Computed values

## AuCu14Zn (Amm2, No. 38), neutral C in an interstitial position (C_i), 48-atom cell, from the pure elements
r2SCAN+SOC results
remark: doubtful: it includes the strain energy of another functional's geometry
E_f: 2.35 eV

## Ti5Cu3Al2 (P3m1, No. 156), neutral Al antisite on the Cu site (AlCu) (site 2 of 3), 40-atom cell, from the pure elements
DFT-r2SCAN results
E_f: -0.72 eV

## YIrAsO (P4/nmm), neutral Ir vacancy, 32-atom cell, from the pure elements
DFT-PBEsol results
E_f: 0.30 eV

## LaNiO6At (P312, No. 149), neutral O self-interstitial (O_i), 27-atom cell, from the pure elements
r2SCAN+rVV10 results
remark: doubtful: the cell isn't fully relaxed
E_f: 1.46 eV

## MgPt2Ga (P63/mmc), neutral Mg vacancy, 32-atom cell, from the pure elements
PET-OMat-S (machine-learned potential) results
E_f: 2.93 eV

## CsK2ScP2O8 (P-3m1), neutral Cs-on-K antisite, 28-atom cell, from the pure elements
DFT-HSE06 results
remark: doubtful: it includes the strain energy of another functional's geometry
E_f: 0.72 eV

## Sc5Rh4Sn (P4/mmm, No. 123), neutral Rh antisite on the Sc site (RhSc) (site 3 of 3), 40-atom cell, from the pure elements
DFT-PBEsol results
remark: doubtful
E_f: 1.42 eV

## Ca2MnNi4As3 (P-4m2), neutral Ni vacancy (site 2 of 3), 30-atom cell, from the pure elements
PET-OMat-S (machine-learned potential) results
remark: not the ground state
E_f: 0.75 eV

## Hf3PTe3 (P21/m), neutral Hf vacancy (12-fold site), 28-atom cell, from the pure elements
BEEF-vdW results
remark: doubtful: it includes the strain energy of another functional's geometry
E_f: 2.51 eV

## Ir2CuZn5 (I4/mmm), neutral Cu-on-Zn antisite (next to 4 Ir and 8 Zn), 32-atom cell, from the pure elements
r2SCAN+SOC results
E_f: -0.05 eV

## Y5C (R-3m, No. 166), neutral missing C atom (VC), 24-atom cell, Y-rich
DFT-r2SCAN results
E_f: 0.47 eV

## YFeGe2 (R-3m, No. 166), neutral missing Y atom (VY), 32-atom cell, from the pure elements
DFT-HSE06 results
remark: not the ground state; doubtful: it includes the strain energy of another functional's geometry
E_f: 2.33 eV

## VGe2 (vanadium digermanide) (I4/mmm, No. 139), neutral O in an interstitial position (O_i), 27-atom cell, V-rich
DFT (LDA) results
remark: doubtful: it includes the strain energy of another functional's geometry
E_f: 0.99 eV

## WRu5Si4 (P4/mmm, No. 123), neutral Ru antisite on the W site (RuW), 40-atom cell, from the pure elements
DFT-PBEsol results
E_f: 0.06 eV

## Ir3CuAl4 (P4/mmm, No. 123), neutral N in an interstitial position (N_i), 32-atom cell, from the pure elements
DFT-r2SCAN results
E_f: 0.72 eV

## Sr3Bi2Se6 (R-3m, No. 166), neutral missing Se atom (VSe) (next to 6 Sr), 33-atom cell, from the pure elements
r2SCAN+D3(BJ) results
E_f: 5.18 eV